| Compound | Symmetry | System | Theory | Remark | Theoretical band-gap energy [eV] | expt. |
|---|---|---|---|---|---|---|
| monoclinic BaTiO3(001) surface | No. 12 | 12.1 Å film | r²SCAN+D3(BJ)-ATM | - | 3.82 | bulk BaTiO3 (P4mm): band gap = 3.15 eV |
| hexagonal TiCuAl(11-20) surface | No. 187 | 10.5 Å film | vdW-DF-C09 | - | 0.00 | - |
| orthorhombic ScFeCo2Sb2(010) surface | No. 31 | 8.2 Å film | HISS | - | 0.00 | - |
| orthorhombic PtAu | No. 65 | - | DFT-HSE06 | - | 0.00 | Au0.5Pt0.5 (alloy): band gap = 0 eV (metallic, no gap) |
| Mg2BiSbN4 | Pmn21 | - | DFT-HSE06 | - | 1.57 | - |
| YScCu | - | (110)-oriented film, about 12 Å thick (on the ordered crystal's own axes) | DFT-r2SCAN | - | 0.00 | - |
| NiPd5Fe2 | I4/mmm | - | PBEsol+DMFT | - | 0.00 | - |
| BaSrAu4 | - | (100) film, about 7 Å thick ({11-20} on the underlying hexagonal axes), with Cu for the outermost Au | DFT-PBEsol | - | 0.00 | - |
| orthorhombic CaPdIn4 | No. 63 | - | r²SCAN+D3(BJ) | - | 0.00 | - |
| Sr3Al2Sn4 | C2/m | (010) surface, 4.5 Å film | DFT-HSE06 | - | 0.18 | - |
| CuSnO3 | R-3 | - | DFT-r2SCAN | - | 0.00 | - |
| rhombohedral MnPdS2 | No. 166 | - | HISS | - | 0.00 | - |
| rhombohedral In2CrAlO6 | No. 146 | - | r²SCAN+SOC | - | 1.82 | - |
| tetragonal NaLuO2 | No. 141 | - | DFT-HSE06 | - | 5.56 | - |
| orthorhombic perovskite ZnGeO3(100) surface | - | 5.1 Å film | DFT-PBEsol | - | 1.43 | - |
| tetragonal RhIr8 | No. 139 | - | PBEsol+DMFT | - | 0.00 | - |
| tetragonal ordered Sr0.5Ca0.5O | No. 141 | - | PBE0 | - | 5.73 | - |
| KIBr2 | R-3m | (11-20) surface, 7.9 Å film | DFT-HSE06 | - | 2.94 | - |
| rhombohedral Ga4BAs4Sb(11-20) surface | No. 160 | 3.9 Å film | DFT-HSE06 | - | 2.14 | - |
| orthorhombic Ni5GeAs2(001) surface | No. 71 | 16.8 Å film | DFT-r2SCAN | - | 0.00 | - |
| PdAu2Zn2 | R-3m | (10-11) surface, 10.8 Å film | DFT-HSE06 | - | 0.00 | - |
| cubic CaLaCuGa(110) surface | No. 216 | 7.7 Å film | DFT-HSE06 | - | 0.00 | - |
| tetragonal Ti4NbGe3 | No. 140 | - | HISS | - | 0.00 | - |
| orthorhombic ordered Ba0.75Ca0.25Se | No. 65 | - | M06 | - | 3.50 | - |
| SrIrNiZn | - | (11-20)-oriented film, about 8 Å thick, with Co for the outermost Ir | DFT-PBEsol | - | 0.00 | - |
| MnPt3Cu | Cmcm | (001) surface, 5.8 Å film | DFT-HSE06 | not the ground state | 0.00 | - |
| hexagonal Ti3Nb3Ge2Si(10-10) surface | No. 189 | 5.9 Å film | HSE12s | - | 0.00 | - |
| cubic V6IrRh | No. 200 | - | mBEEF | - | 0.00 | - |
| CoRu3Ni3 | Imm2 | - | HISS | - | 0.00 | - |
| CaZrP2O8 | C2/m | - | DFT (LDA) | - | 3.69 | - |
| Pd5Au4Ag2 | P-1 | (010) surface, 14.5 Å film | HSEsol | - | 0.00 | - |
| tetragonal Ca5Ag4Zn(110) surface | No. 123 | 7.8 Å film | DFT-HSE06 | - | 0.00 | - |